Relaxed structures from a DFT study of interstitial As at the 30° Shockley partial in Si (Fd-3m)

They can include metastable forms and reference structures, such as a clean host or a free molecule. Learned potentials proposed many of the starting structures, and made any amorphous part.

The defect in the perfect supercell (AsSi576, charge +2, net moment 1 μB), relaxed in r2SCAN:
577
Lattice="20.0042 -18.8602 0 20.0042 18.8602 0 0 0 15.3993" pbc="T T T"
Si 20.002 -16.5 0
Si 22.224 -15.718 0
Si 15.557 -13.356 -0.001
Si 22.218 -13.362 0
Si 17.779 -12.572 -0.001
Si 24.441 -12.579 0.002
Si 11.113 -10.215 -0.001
Si 17.777 -10.216 -0.001
Si 24.422 -10.221 0.006
Si 13.335 -9.429 -0.001
Si 19.999 -9.43 0
Si 26.638 -9.425 0.024
Si 13.335 -7.073 -0.001
Si 19.999 -7.074 -0.001
Si 8.892 -6.287 -0.001
Si 15.557 -6.288 -0.001
Si 22.221 -6.285 0
Si 28.872 -6.258 0.029
Si 8.891 -3.931 -0.001
Si 15.558 -3.931 -0.001
Si 22.222 -3.928 -0.001
Si 28.883 -3.904 0.002
Si 35.572 -3.903 0.006
Si 4.448 -3.144 -0.001
Si 11.113 -3.147 -0.001
Si 17.78 -3.146 -0.001
Si 24.443 -3.139 0
Si 31.105 -3.124 0.018
Si 4.444 -0.788 0
Si 11.113 -0.79 -0.001
Si 17.782 -0.79 -0.001
Si 24.447 -0.782 -0.001
Si 31.116 -0.766 0.001
Si 37.789 -0.775 0
Si 0.004 0.004 0
Si 6.667 -0.006 0
Si 13.336 -0.008 0
Si 20.004 -0.002 -0.001
Si 26.668 0.006 0.001
Si 33.341 0.008 0.002
Si 13.338 2.348 0.001
Si 6.661 2.35 0
Si 20.007 2.355 0
Si 26.672 2.363 -0.001
Si 33.34 2.365 0
Si 8.886 3.128 0
Si 15.562 3.128 0
Si 22.228 3.143 -0.001
Si 28.893 3.148 -0.001
Si 35.563 3.148 0
Si 8.874 5.485 0.007
Si 15.575 5.484 0.006
Si 22.231 5.5 0
Si 28.895 5.505 -0.001
Si 11.108 6.237 0.004
Si 17.792 6.279 0
Si 24.452 6.288 -0.001
Si 31.117 6.289 -0.001
Si 11.086 8.586 0.044
Si 17.798 8.635 0.005
Si 24.453 8.644 -0.001
Si 20.017 9.432 -0.001
Si 26.675 9.431 -0.001
Si 20.011 11.789 0.001
Si 26.674 11.788 -0.001
Si 15.596 12.603 0
Si 22.233 12.575 0
Si 22.229 14.932 0
Si 17.794 15.729 0
Si 13.414 9.432 0.133
Si 13.388 11.805 0.086
Si 18.892 -15.715 1.925
Si 18.888 -13.358 1.925
Si 25.552 -13.364 1.927
Si 14.446 -12.571 1.924
Si 21.11 -12.574 1.926
Si 14.445 -10.215 1.924
Si 21.103 -10.218 1.927
Si 27.768 -10.225 1.93
Si 10.003 -9.429 1.923
Si 16.667 -9.43 1.924
Si 23.323 -9.429 1.932
Si 10.002 -7.073 1.924
Si 16.667 -7.073 1.924
Si 23.33 -7.072 1.924
Si 29.999 -7.061 1.934
Si 12.224 -6.288 1.924
Si 18.89 -6.288 1.924
Si 25.552 -6.281 1.929
Si 5.557 -3.93 1.924
Si 12.224 -3.931 1.924
Si 18.891 -3.932 1.924
Si 25.554 -3.924 1.925
Si 32.231 -3.902 1.933
Si 7.78 -3.146 1.924
Si 14.447 -3.148 1.924
Si 21.112 -3.144 1.924
Si 27.774 -3.13 1.932
Si 34.456 -3.13 1.931
Si 1.112 -0.784 1.925
Si 7.778 -0.789 1.925
Si 14.448 -0.791 1.925
Si 21.115 -0.787 1.924
Si 27.78 -0.774 1.926
Si 34.453 -0.773 1.927
Si 3.335 -0.001 1.925
Si 10.001 -0.007 1.925
Si 16.671 -0.008 1.924
Si 23.336 0.001 1.924
Si 30.002 0.011 1.928
Si 36.677 0.006 1.926
Si 9.999 2.35 1.927
Si 16.675 2.349 1.926
Si 3.33 2.356 1.925
Si 23.339 2.358 1.924
Si 30.005 2.367 1.925
Si 36.673 2.363 1.925
Si 5.553 3.139 1.925
Si 12.224 3.127 1.926
Si 18.896 3.138 1.924
Si 25.56 3.146 1.924
Si 32.228 3.148 1.925
Si 12.225 5.484 1.939
Si 18.901 5.495 1.927
Si 25.563 5.503 1.924
Si 32.228 5.505 1.924
Si 14.456 6.242 1.935
Si 7.771 6.279 1.93
Si 21.122 6.285 1.925
Si 27.784 6.289 1.924
Si 21.123 8.642 1.926
Si 27.786 8.646 1.923
Si 16.709 9.435 1.934
Si 23.344 9.431 1.924
Si 16.679 11.791 1.935
Si 23.342 11.788 1.925
Si 18.903 12.579 1.926
Si 25.564 12.574 1.924
Si 18.898 14.936 1.927
Si 21.12 15.719 1.925
Si 29.984 -9.414 1.954
Si 32.211 -6.256 1.954
Si 14.518 8.589 2.032
Si 20.002 -16.501 3.849
Si 22.225 -15.717 3.85
Si 15.556 -13.356 3.849
Si 22.221 -13.361 3.85
Si 17.779 -12.572 3.849
Si 11.113 -10.214 3.849
Si 17.775 -10.216 3.85
Si 13.335 -9.429 3.849
Si 13.335 -7.073 3.849
Si 20 -7.073 3.849
Si 8.892 -6.288 3.849
Si 15.557 -6.288 3.849
Si 8.891 -3.931 3.849
Si 15.558 -3.932 3.849
Si 22.223 -3.928 3.849
Si 4.448 -3.143 3.849
Si 11.113 -3.147 3.849
Si 17.78 -3.148 3.848
Si 4.445 -0.787 3.849
Si 11.113 -0.791 3.85
Si 17.783 -0.792 3.848
Si 24.447 -0.783 3.849
Si 37.787 -0.781 3.85
Si 0.002 0.002 3.85
Si 6.668 -0.003 3.849
Si 13.336 -0.008 3.85
Si 20.004 -0.003 3.849
Si 6.664 2.354 3.85
Si 20.008 2.354 3.849
Si 26.671 2.363 3.85
Si 33.34 2.365 3.85
Si 22.229 3.142 3.849
Si 28.893 3.149 3.85
Si 35.562 3.147 3.85
Si 22.232 5.499 3.849
Si 28.895 5.506 3.849
Si 24.453 6.288 3.849
Si 31.117 6.289 3.849
Si 24.456 8.644 3.848
Si 26.676 9.431 3.848
Si 26.674 11.788 3.849
Si 22.233 12.576 3.849
Si 22.23 14.932 3.85
Si 24.443 -12.575 3.851
Si 24.44 -10.219 3.85
Si 19.997 -9.43 3.851
Si 26.662 -9.428 3.854
Si 26.665 -7.071 3.851
Si 22.221 -6.285 3.85
Si 28.884 -6.277 3.858
Si 28.891 -3.92 3.852
Si 35.568 -3.921 3.852
Si 24.444 -3.14 3.85
Si 31.11 -3.128 3.857
Si 31.116 -0.772 3.852
Si 26.668 0.007 3.851
Si 33.34 0.008 3.851
Si 13.338 2.348 3.852
Si 8.887 3.136 3.85
Si 15.563 3.125 3.854
Si 8.885 5.493 3.852
Si 15.572 5.479 3.862
Si 11.107 6.278 3.854
Si 17.789 6.28 3.851
Si 11.113 8.634 3.858
Si 17.804 8.638 3.861
Si 13.327 9.436 3.873
Si 20.021 9.432 3.853
Si 13.346 11.792 3.857
Si 20.011 11.788 3.851
Si 15.565 12.582 3.854
Si 17.787 15.723 3.85
Si 18.892 -15.715 5.774
Si 18.889 -13.358 5.774
Si 25.555 -13.363 5.774
Si 14.446 -12.571 5.774
Si 21.111 -12.574 5.774
Si 14.444 -10.215 5.774
Si 21.109 -10.217 5.774
Si 27.777 -10.22 5.774
Si 10.003 -9.429 5.774
Si 16.665 -9.43 5.774
Si 23.331 -9.429 5.774
Si 29.997 -9.426 5.774
Si 10.002 -7.073 5.774
Si 16.668 -7.073 5.774
Si 23.332 -7.073 5.774
Si 30.005 -7.07 5.774
Si 12.224 -6.288 5.774
Si 18.89 -6.288 5.774
Si 25.553 -6.283 5.774
Si 32.224 -6.277 5.774
Si 5.558 -3.929 5.774
Si 12.224 -3.932 5.774
Si 18.891 -3.931 5.774
Si 25.556 -3.926 5.774
Si 32.231 -3.919 5.774
Si 7.78 -3.145 5.774
Si 14.447 -3.148 5.774
Si 21.112 -3.143 5.774
Si 27.776 -3.135 5.774
Si 34.453 -3.135 5.774
Si 1.112 -0.784 5.774
Si 7.778 -0.789 5.774
Si 14.448 -0.792 5.774
Si 21.115 -0.787 5.774
Si 27.781 -0.778 5.774
Si 34.453 -0.778 5.774
Si 3.335 0 5.774
Si 10.001 -0.005 5.774
Si 16.672 -0.012 5.774
Si 23.336 0.001 5.774
Si 30.001 0.01 5.774
Si 36.676 0.005 5.774
Si 16.679 2.342 5.774
Si 3.331 2.356 5.774
Si 10 2.352 5.774
Si 23.339 2.358 5.774
Si 30.005 2.366 5.774
Si 36.673 2.362 5.774
Si 5.554 3.14 5.774
Si 12.223 3.134 5.774
Si 18.897 3.137 5.774
Si 25.56 3.147 5.774
Si 32.227 3.148 5.774
Si 12.225 5.492 5.774
Si 18.902 5.495 5.774
Si 25.563 5.503 5.774
Si 32.228 5.505 5.774
Si 7.773 6.283 5.774
Si 14.447 6.276 5.774
Si 21.123 6.285 5.774
Si 27.784 6.29 5.774
Si 14.459 8.634 5.774
Si 21.132 8.642 5.774
Si 27.785 8.646 5.774
Si 16.678 9.433 5.774
Si 23.35 9.431 5.774
Si 16.679 11.789 5.774
Si 23.342 11.788 5.774
Si 18.9 12.578 5.774
Si 25.564 12.574 5.774
Si 18.897 14.934 5.774
Si 21.119 15.719 5.774
Si 20.002 -16.501 7.699
Si 22.225 -15.717 7.698
Si 15.556 -13.356 7.699
Si 22.221 -13.361 7.698
Si 17.779 -12.572 7.698
Si 24.443 -12.575 7.697
Si 11.113 -10.214 7.699
Si 17.776 -10.216 7.698
Si 24.44 -10.219 7.698
Si 13.335 -9.429 7.699
Si 19.997 -9.43 7.697
Si 26.662 -9.428 7.694
Si 13.335 -7.073 7.699
Si 20 -7.073 7.699
Si 26.665 -7.071 7.698
Si 8.892 -6.288 7.699
Si 15.557 -6.288 7.699
Si 22.222 -6.285 7.698
Si 28.884 -6.277 7.691
Si 8.891 -3.931 7.699
Si 15.558 -3.932 7.699
Si 22.223 -3.928 7.699
Si 28.891 -3.92 7.697
Si 35.568 -3.921 7.696
Si 4.448 -3.143 7.699
Si 11.113 -3.147 7.699
Si 17.78 -3.148 7.699
Si 24.444 -3.14 7.698
Si 31.11 -3.129 7.691
Si 4.445 -0.787 7.698
Si 11.113 -0.791 7.698
Si 17.783 -0.792 7.7
Si 24.447 -0.783 7.699
Si 31.116 -0.773 7.697
Si 37.787 -0.781 7.698
Si 0.002 0.002 7.698
Si 6.668 -0.003 7.698
Si 13.336 -0.008 7.698
Si 20.004 -0.003 7.699
Si 26.668 0.007 7.697
Si 33.34 0.008 7.697
Si 13.338 2.348 7.696
Si 6.664 2.354 7.698
Si 20.008 2.354 7.699
Si 26.671 2.363 7.698
Si 33.34 2.365 7.698
Si 8.887 3.136 7.698
Si 15.563 3.125 7.694
Si 22.229 3.142 7.699
Si 28.893 3.149 7.698
Si 35.562 3.147 7.698
Si 8.885 5.493 7.696
Si 15.572 5.48 7.686
Si 22.232 5.499 7.699
Si 28.895 5.506 7.699
Si 11.107 6.278 7.694
Si 17.789 6.28 7.697
Si 24.453 6.288 7.699
Si 31.117 6.289 7.699
Si 11.113 8.634 7.69
Si 17.805 8.638 7.687
Si 24.455 8.644 7.7
Si 13.327 9.435 7.675
Si 20.021 9.432 7.695
Si 26.676 9.431 7.7
Si 13.346 11.792 7.692
Si 20.011 11.788 7.697
Si 26.674 11.788 7.699
Si 15.565 12.582 7.694
Si 22.232 12.576 7.699
Si 22.23 14.932 7.698
Si 17.787 15.723 7.698
Si 14.518 8.59 9.516
Si 18.892 -15.715 9.623
Si 18.888 -13.359 9.623
Si 25.552 -13.365 9.621
Si 14.446 -12.571 9.623
Si 21.11 -12.574 9.622
Si 14.445 -10.214 9.624
Si 21.103 -10.218 9.621
Si 27.768 -10.225 9.618
Si 10.003 -9.429 9.624
Si 16.667 -9.43 9.623
Si 23.323 -9.429 9.617
Si 29.984 -9.415 9.594
Si 10.002 -7.073 9.624
Si 16.668 -7.073 9.624
Si 23.33 -7.072 9.623
Si 29.999 -7.061 9.614
Si 12.224 -6.288 9.624
Si 18.89 -6.288 9.624
Si 25.552 -6.281 9.619
Si 32.211 -6.257 9.595
Si 5.557 -3.93 9.623
Si 12.224 -3.931 9.624
Si 18.891 -3.932 9.624
Si 25.555 -3.924 9.623
Si 32.231 -3.903 9.614
Si 7.78 -3.146 9.623
Si 14.447 -3.148 9.623
Si 21.112 -3.144 9.623
Si 27.774 -3.13 9.616
Si 34.456 -3.13 9.617
Si 1.112 -0.784 9.623
Si 7.778 -0.789 9.623
Si 14.448 -0.791 9.623
Si 21.115 -0.787 9.624
Si 27.78 -0.774 9.622
Si 34.453 -0.774 9.621
Si 3.335 -0.001 9.623
Si 10.001 -0.007 9.623
Si 16.671 -0.008 9.623
Si 23.336 0.001 9.624
Si 30.002 0.011 9.62
Si 36.677 0.006 9.622
Si 9.999 2.35 9.621
Si 16.675 2.349 9.621
Si 3.33 2.356 9.623
Si 23.339 2.358 9.624
Si 30.005 2.367 9.623
Si 36.673 2.363 9.623
Si 5.553 3.139 9.623
Si 12.224 3.128 9.621
Si 18.896 3.138 9.623
Si 25.56 3.146 9.624
Si 32.228 3.148 9.623
Si 12.225 5.484 9.61
Si 18.901 5.496 9.621
Si 25.563 5.503 9.624
Si 32.228 5.505 9.624
Si 14.456 6.243 9.613
Si 7.771 6.279 9.618
Si 21.122 6.285 9.623
Si 27.784 6.289 9.624
Si 21.123 8.642 9.622
Si 27.786 8.646 9.624
Si 16.71 9.435 9.613
Si 23.344 9.431 9.624
Si 16.68 11.791 9.613
Si 23.342 11.788 9.623
Si 18.903 12.579 9.623
Si 25.564 12.574 9.624
Si 18.898 14.936 9.621
Si 21.121 15.72 9.623
Si 13.413 9.431 11.417
Si 20.002 -16.5 11.548
Si 22.224 -15.718 11.548
Si 15.557 -13.356 11.548
Si 22.219 -13.362 11.548
Si 17.779 -12.572 11.548
Si 24.441 -12.579 11.546
Si 11.113 -10.214 11.549
Si 17.777 -10.216 11.549
Si 24.422 -10.221 11.542
Si 13.335 -9.429 11.549
Si 19.998 -9.43 11.548
Si 26.639 -9.425 11.524
Si 13.335 -7.073 11.549
Si 19.999 -7.074 11.549
Si 8.892 -6.287 11.549
Si 15.557 -6.288 11.549
Si 22.22 -6.285 11.548
Si 28.873 -6.258 11.519
Si 8.891 -3.931 11.548
Si 15.558 -3.931 11.549
Si 22.222 -3.928 11.549
Si 28.883 -3.904 11.546
Si 35.572 -3.904 11.542
Si 4.448 -3.144 11.548
Si 11.113 -3.147 11.549
Si 17.78 -3.146 11.549
Si 24.443 -3.139 11.547
Si 31.105 -3.124 11.53
Si 4.444 -0.788 11.548
Si 11.113 -0.79 11.548
Si 17.782 -0.79 11.549
Si 24.447 -0.782 11.549
Si 31.116 -0.766 11.547
Si 37.789 -0.776 11.548
Si 0.004 0.004 11.548
Si 6.667 -0.006 11.548
Si 13.336 -0.008 11.548
Si 20.004 -0.002 11.549
Si 26.668 0.006 11.548
Si 33.342 0.008 11.546
Si 13.338 2.348 11.547
Si 6.661 2.35 11.547
Si 20.007 2.354 11.548
Si 26.672 2.363 11.549
Si 33.34 2.365 11.548
Si 8.886 3.128 11.548
Si 15.561 3.128 11.547
Si 22.228 3.143 11.549
Si 28.893 3.148 11.549
Si 35.563 3.148 11.548
Si 8.874 5.485 11.541
Si 15.575 5.485 11.542
Si 22.231 5.5 11.548
Si 28.895 5.505 11.549
Si 11.108 6.238 11.544
Si 17.792 6.279 11.548
Si 24.452 6.288 11.549
Si 31.117 6.289 11.549
Si 11.087 8.587 11.505
Si 17.797 8.635 11.543
Si 24.454 8.644 11.549
Si 20.016 9.432 11.549
Si 26.675 9.431 11.549
Si 13.387 11.804 11.463
Si 20.011 11.789 11.547
Si 26.674 11.788 11.549
Si 15.596 12.603 11.548
Si 22.233 12.575 11.548
Si 22.229 14.932 11.548
Si 17.794 15.729 11.548
Si 26.655 -7.069 11.55
Si 18.893 -15.714 13.474
Si 18.889 -13.357 13.473
Si 25.537 -13.378 13.474
Si 14.446 -12.572 13.473
Si 21.112 -12.574 13.473
Si 27.646 -10.27 13.474
Si 14.445 -10.215 13.473
Si 21.107 -10.217 13.473
Si 10.003 -9.429 13.473
Si 16.667 -9.43 13.473
Si 23.328 -9.429 13.473
Si 29.846 -9.43 13.473
Si 10.002 -7.073 13.473
Si 16.667 -7.073 13.473
Si 23.328 -7.072 13.474
Si 29.904 -7.058 13.474
Si 12.225 -6.288 13.473
Si 18.89 -6.287 13.473
Si 25.548 -6.28 13.474
As 32.228 -6.274 13.474
Si 5.557 -3.93 13.473
Si 12.224 -3.931 13.473
Si 18.891 -3.931 13.473
Si 25.553 -3.923 13.473
Si 32.229 -3.827 13.473
Si 7.78 -3.146 13.473
Si 14.447 -3.147 13.473
Si 21.112 -3.143 13.473
Si 27.772 -3.131 13.474
Si 34.474 -3.124 13.474
Si 1.11 -0.785 13.474
Si 7.778 -0.79 13.473
Si 14.448 -0.79 13.473
Si 21.115 -0.786 13.473
Si 27.779 -0.775 13.474
Si 34.454 -0.766 13.474
Si 3.333 -0.004 13.473
Si 10.001 -0.008 13.473
Si 16.671 -0.007 13.473
Si 23.336 0.001 13.474
Si 30.002 0.008 13.474
Si 36.68 0.009 13.474
Si 9.999 2.349 13.473
Si 16.675 2.35 13.473
Si 3.325 2.351 13.474
Si 23.339 2.358 13.474
Si 30.005 2.365 13.474
Si 36.674 2.366 13.474
Si 5.548 3.128 13.474
Si 12.224 3.125 13.473
Si 18.896 3.138 13.474
Si 25.56 3.146 13.474
Si 32.228 3.148 13.474
Si 12.225 5.482 13.473
Si 18.902 5.495 13.474
Si 25.563 5.503 13.474
Si 32.228 5.504 13.473
Si 7.761 6.244 13.474
Si 14.454 6.239 13.474
Si 21.122 6.285 13.474
Si 27.784 6.289 13.473
Si 14.5 8.588 13.473
Si 21.123 8.642 13.474
Si 27.785 8.646 13.473
Si 16.709 9.445 13.474
Si 23.344 9.431 13.474
Si 12.221 9.626 13.476
Si 16.685 11.799 13.474
Si 23.341 11.788 13.474
Si 18.909 12.581 13.474
Si 25.564 12.574 13.473
Si 18.898 14.938 13.474
Si 21.121 15.719 13.474
Si 26.655 -7.069 15.397
